crystal; symmetry; system; functional; remark; result
otherwise H-covered Si(110); -; band of the antisymmetric Si-H stretch of SiH3 bonded to Si (one mode per cell) at the reacting site after the step Si2H6(g) → Si2H5* + H* (at two bonded surface atoms (bare Si and bare Si)), 1.3 nm² cell; rev-vdW-DF2; the product may have lower forms; average length of the stretching bonds 1.495 Å
t-PbTiO₃(001) (space group P4mm) between Ir-terminated IrAl(001) electrodes in short circuit; -; 16 cation planes thick, ending in TiO2 below and PbO above, CsCl-type IrAl strained to fit the film, abrupt single-domain model, polarized away from the top interface, planes counted from the interface that the polarization points away from; r2SCAN+rVV10; "not checked against measurements; the electrode is strained by up to 8.3%"; "average Bader charge of the cations in cation plane 7 1.43 e; average Bader charge of the cations in cation plane 8 2.30 e; average Bader charge of the cations in cation plane 9 1.43 e; average Bader charge of the cations in cation plane 10 2.30 e; average Bader charge of the cations in cation plane 11 1.43 e; average Bader charge of the cations in cation plane 12 2.30 e"
cerium-doped Hf₀.₅Zr₀.₅O₂ in the polar Pca2_1 phase, Ce on 6.25% of cation sites; -; polar-phase (111) in-plane lattice, ε∥ = -3%, this phase in its lowest-energy epitaxial orientation, single quasirandom Hf₁₅Zr₁₅Ce₂O₆₄ supercell; r2SCAN+rVV10; -; "cell volume normalized per cation site 32.89 Å3; in-plane film stress, averaged over the two in-plane directions (tensile > 0) -12.8 GPa"
substitutional P on the Ni sublattice at the Σ9 (221)/[11̄0] STGB in CsCl-type NiAl; -; 1 solute atom per 0.74 nm²; DFT-PBEsol; not checked against measurements; energy change on moving the solute from a substitutional site in bulk NiAl to the most stable segregation site -1.58 eV
SiCl₂I_ads → SiCl₂_ads + I_ads on silicon-terminated Mo₃Si(110); -; -; r2SCAN+rVV10//rev-vdW-DF2; not checked against measurements; reaction energy with each species adsorbed separately -0.05 eV
breaking of the In-O bond in a cluster model of In₂O₃, InF₂(H₂O)-OIn(OH)₂(H₂O), on reaction with HF in the aqueous phase; -; 3 additional explicit water molecules, 1 M etchant, pathway in which the metal first binds the incoming group; ωB97M-V/SMD//B3LYP-D4; "this method missed its lab check; includes the metal's uptake of water; the metal may hold too few waters; forms with a further bridge, which can be much lower, were left out"; "ΔGRC relative to isolated reactants (T = 25 °C) -62.5 kJ mol⁻¹; ΔG of TS1 for In-F bond formation at 25 °C with respect to the separate reactants -46.6 kJ mol⁻¹; ΔG(separated reactants → intermediate) at 25 °C, with the bond still intact and a new ligand other than water on the metal -103.8 kJ mol⁻¹; Gibbs free energy of TS2 (In–O bond cleavage with H transfer) relative to the separated reactants at 25 °C -52.7 kJ mol⁻¹; G(product complex) − G(separated reactants) at 25 °C -57.5 kJ mol⁻¹"
Cu2 La2 Mg1; P4/mbm; r2SCAN-relaxed structure; HSE06 + Boltzmann transport with a constant mean free path; not checked against measurements; "three-axis average of the transverse orbital MR at a field-mean free path product of 100 T nm 3.0 %; three-axis average of the transverse orbital MR at a field-mean free path product of 1000 T nm 71 %; longitudinal Lorentz-force magnetoresistance Δρ/ρ0 (three-axis mean, B × mean free path = 100 T nm) 1.4 %; longitudinal Lorentz-force magnetoresistance Δρ/ρ0 (three-axis mean, B × mean free path = 1000 T nm) 26 %"
Si₄O₅N₂ on a Si(001) substrate; -; Si dangling bond (backed by three Si, a model of the Pb1 centre) near the interface, 1.0 Å into the Si from interface 2, total charge 0, reaction: Si-H + H2O → Si-OH + H2; HISS; "one path at one site in one model; the bonds that change differ from those named; not checked against measurements"; "initial-state energy relative to the isolated neutral passivated site and gas-phase H₂O -0.17 eV; ΔETS relative to a lone neutral passivated DB and H₂O gas 1.90 eV"
isolated neutral Kr–Ta atom pair; -; pair energy minus the sum of the isolated-atom energies, lowest state found; scalar-relativistic CCSD(T); "not checked against measurements; lacks spin-orbit coupling, which matters here"; "interaction potential at an internuclear distance of 1.8 Å 9.692 eV; interaction potential at an internuclear distance of 2 Å 4.459 eV; interaction potential at an internuclear distance of 2.2 Å 2.049 eV; interaction potential at an internuclear distance of 2.4 Å 0.975 eV; interaction potential at an internuclear distance of 2.6 Å 0.506 eV; interaction potential at an internuclear distance of 2.8 Å 0.287 eV"
2H-WSe2; P63/mmc; Re on W's site; r2SCAN+rVV10 with HSE06 band edges; -; "no-phonon line energy for hole trapping by the defect in charge state 0 1.08 eV; reorganisation energy λ for hole capture by a centre of charge 0 0.23 eV; average phonon energy for hole capture in charge state 0 16 meV; lower bound to the Huang-Rhys S factor for hole capture at a centre in charge state 0 14.1; classical barrier for nonradiative hole capture in charge state 0 0.81 eV; PL band width W(300 K) for hole capture by the 0 state 0.26 eV"
amorphous InGaZnO4; -; "Zn atom (neighbours O at 1.94, 1.99 and 2.12 Å; H at 1.54 Å; nearest metal Zn at 3.05 Å; 1.54 Å from the defect) at an O vacancy holding one H (charge -1; as H on metal; the missing O was bonded to 2 Ga and 2 Zn; nearest metals Zn at 2.0 Å, Ga at 2.0 Å, Zn at 2.0 Å, Ga at 2.4 Å and Zn at 3.3 Å)"; LAK on r2SCAN geometries; "such values missed their lab check; a learned potential made the glass; metals trap two of the electrons, and in HSE06 such forms are almost never as stable as charge +1"; "C_Q (e²qQ/h) of ⁶⁷Zn -30.6 MHz; asymmetry parameter η of the electric field gradient tensor 0.72"
N on O's site in amorphous In-Ga oxide (In:Ga = 1:1); -; at an O site originally bonded to Ga at 1.84 Å, Ga at 1.86 Å, In at 2.08 Å, Fermi level at the conduction band minimum, against ½N2 and ½O2; DFT-r2SCAN; "a learned potential made the glass; not checked against measurements, and a related check on crystals missed; a single hole may be bound too weakly; one site in one model"; charged-state formation energy (q = 0) 4.54 eV
isolated neutral Ar–Zn atom pair; -; pair energy minus the sum of the isolated-atom energies, lowest state found; scalar-relativistic CCSD(T); not checked against measurements; "interaction potential at an internuclear distance of 1.1 Å 54.67 eV; interaction potential at an internuclear distance of 1.2 Å 36.92 eV; interaction potential at an internuclear distance of 1.3 Å 25.01 eV; interaction potential at an internuclear distance of 1.4 Å 17.08 eV; interaction potential at an internuclear distance of 1.5 Å 11.80 eV; interaction potential at an internuclear distance of 1.6 Å 8.292 eV"
the gas-phase reaction WCl2(NH2)4 → WCl(NH2)4 + Cl; -; -; ωB97M-V//PBE0-D3(BJ); -; "BDE_298 221.6 kJ mol⁻¹; G(products) − G(reactants) at 298 K and 1 bar 177 kJ mol⁻¹; G(products) − G(reactants) at 500 K and 1 bar 146 kJ mol⁻¹; G(products) − G(reactants) at 700 K and 1 bar 115 kJ mol⁻¹"
bare AlN(10-10); -; C atom (bonded to 3 H and C) of intact adsorbed EtSH, coverage 1.08 per nm²; PBEsol ΔSCF on r2SCAN+rVV10 geometries; "not checked against measurements; at best metastable, as a reacted form is lower"; shift in carbon 1s binding energy from that of C bonded to 3 H and C in ethyl mercaptan vapor -0.50 eV
Si adatom on the Si/Zr-terminated (001) surface of CrB-type ZrSi; -; bulk-terminated surface; RPBE; "the same calculation in r2SCAN missed its lab check on pure metals' adatoms; this ideal face wouldn't be stable in equilibrium"; "migration energy along [100] 1.09 eV; hopping barrier across [100] 1.93 eV"
Pbca ZrO₂ with 6.25% Si cation-site substitution and 1.56% uncompensated O-site vacancies; -; unstressed, disorder represented by a single Zr₃₀Si₂O₆₃ quasirandom cell; HSE06 on r2SCAN+rVV10 geometries; not checked against measurements; "highest occupied level relative to that of the polar Pca2_1 phase, aligned at the anions -0.90 eV; CBM relative to the polar Pca21 phase's CBM, anion-aligned -0.18 eV"
gas-phase elimination of atomic fluorine from WSF₃⁺ yielding WSF₂⁺; -; -; ωB97M-V//ωB97X-D3(BJ); not checked against measurements; dissociation energy at 0 K 5.57 eV
amorphous phase of In-Ga-Zn-O with 1:1:2 cation stoichiometry; -; "In atom (bonded to 6 O; 3.89 Å from the defect) at an O vacancy (charge 0; the missing O was bonded to 2 In and 2 Zn; nearest metals Zn at 1.7 Å, In at 2.0 Å, In at 2.1 Å, Zn at 2.4 Å and In at 3.2 Å)"; LAK on r2SCAN geometries; "such values missed their lab check, which had only other elements; a learned potential made the glass"; C_Q (e²qQ/h) of ¹¹⁵In 215 MHz
H₂O₂ on fluorinated r-TiO₂(110) with terminal and bridging F densities of 5.2 and 5.2 nm⁻²; -; not dissociated, surface concentration 0.87E14 cm-2; r2SCAN+rVV10; the surface is metastable, as it has a lower form; "sum of the net atomic Bader charges over the adsorbate 0.14 e; adsorption-induced vacuum level shift -0.17 eV"
Σ59 (553)[1-10] symmetric tilt grain boundary in rock-salt ZrN; -; -; DFT-r2SCAN; not checked against measurements; "grain boundary energy 2.189 J m-2; area-normalised excess volume 0.68 Å"
B33 ZrNi; Cmcm; r2SCAN structure, axes a < c < b; DFT-r2SCAN; the lattice has imaginary phonons at 295 K in one or more functionals; "ballistic conductance per unit area across the (001) plane 0.400 ×10¹⁵ S/m²; ballistic conductance per unit area across the (100) plane 0.542 ×10¹⁵ S/m²; ballistic conductance per unit area across the (010) plane 0.450 ×10¹⁵ S/m²; ballistic conductance per unit area across the (110) plane 0.538 ×10¹⁵ S/m²; ballistic conductance per unit area across the (101) plane 0.518 ×10¹⁵ S/m²; ballistic conductance per unit area across the (011) plane 0.404 ×10¹⁵ S/m²"
gaseous IrHF; -; name: fluorohydridoiridium; ωB97M-V//ωB97X-D3(BJ); a ground state's spin is unsure; Eel(quartet) − Eel(doublet) 0.12 eV
coherently strained Au on Zr(0001); -; -; RPBE; "the same calculation in r2SCAN+rVV10 missed its lab check on wetting; the slab's magnetism may be an artefact"; "formation energy per atom of monolayer 1 relative to the unstrained bulk metal (negative = wetting) -1.04 eV; film growth energy per atom for monolayer 2, referenced to the relaxed bulk metal 0.12 eV; film growth energy per atom for monolayer 3, referenced to the relaxed bulk metal 0.20 eV; γ(1 ML/substrate) − γ(bare substrate), with μ_metal = E_bulk -1.80 J m-2; energy released per atom on forming the first monolayer from free gas-phase atoms (positive if exothermic) 3.49 eV; energy per film atom to move the first monolayer from on top of the substrate to just below its top layer 0.58 eV"
silicon-doped HfO₂ in the polar Pca2_1 phase, Si on 6.25% of cation sites; -; (001) epitaxial film, +1% biaxial strain, alloy modeled by one Hf₃₀Si₂O₆₄ SQS; r2SCAN+rVV10; "not checked against measurements; the polar phase is strongly distorted"; calculated band gap (counting any defect levels) 4.90 eV
one added water molecule (whole or as two hydroxyls) in amorphous In-Zn oxide (In:Zn = 1:2); -; at a site beside a void where it rests at charge 0 as two hydroxyls, with O bonded to Zn at 2.02 Å, In at 2.15 Å, In at 2.26 Å, and O bonded to Zn at 2.01 Å, Zn at 2.04 Å, In at 2.16 Å; DFT-r2SCAN; "a learned potential made the glass; not checked against measurements, and a related check on crystals missed; one site in one model"; reaction energy for dissociation of the molecule into two hydroxyls -0.64 eV
tetragonal P4mm BaTiO₃(001) ferroelectric capacitor with Pt(001) electrodes under short-circuit boundary conditions; -; 16 cation layers, TiO₂-terminated bottom and BaO-terminated top, fcc Pt strained to match the film, abrupt interfaces, single domain, polarization up after spontaneous reversal from down; HSE06 band edges on the r2SCAN+rVV10 line-up; this method missed its lab check; "n-type SBH (polarization away from the interface) 0.81 eV; electron injection barrier at the electrode to which the polarization points 1.46 eV; hole barrier Φh at the interface with negative bound polarization charge 2.54 eV; hole Schottky barrier height with polarization pointing toward the interface 1.89 eV"
thermal ALD of TiSi2 on Si-terminated C54-TiSi2(111) from Ti(N(CH3)2)3Cp, then SiH3CH3; -; doses: 10 Pa for 2 s then 100 Pa for 10 s, with 5 s purges; a mean-field microkinetic model on RPBE//rev-vdW-DF2 (worse than guessing on published processes); "this model missed its lab check; the model has no sink for the precursor's carbon, so any that stays limits growth; saturation is unsure, as dense layers rebuild the surface; no growth of TiSi2, with solid C favoured; that may be false, as this functional puts deposition too far uphill; not yet steady"; "net growth per cycle of silicon at a deposition temperature of 100 °C 0.016 atoms/nm²; net growth per cycle of titanium at a deposition temperature of 100 °C 0.00 atoms/nm²"
Ru(cyclo[CCHCHCHCH])Cp adsorbed on Ru(10-11); -; -; r2SCAN+rVV10//rev-vdW-DF2; the same calculation in rev-vdW-DF2 missed its lab check; formation energy referenced to solid Ru and gas-phase CH₄ and H₂ 9.32 eV
atomic hydrogen adsorbed on the Ir(111) surface with 3.1 preadsorbed acetylacetonate ligands per nm²; -; 1.61 nm² cell, acac: acetylacetonate; rev-vdW-DF2; "this method missed its lab check on clean surfaces; the layer rearranges into a lower form than its reference; the search may have missed a lower arrangement of the layer"; formation energy relative to H₂(g) -0.34 eV
an intermediate of the gas-phase ligand exchange IrCl3 + Al(CH3)3 → Ir(CH3)Cl2 + Al(CH3)2Cl; -; triplet, with both the old and the new bonds, off the path; PBE0-D3(BJ)//ωB97X-D3(BJ); "not checked against measurements; strong spin-orbit coupling is left out"; 298 K enthalpy referenced to the isolated reactants -179.8 kJ mol⁻¹
gas-phase reaction InEt3 + HF → InEt2F + C2H6; -; -; CCSD(T)//PBE0-D3(BJ); not checked against measurements; reaction enthalpy change, ΔH_rxn (298 K) -118.7 kJ mol⁻¹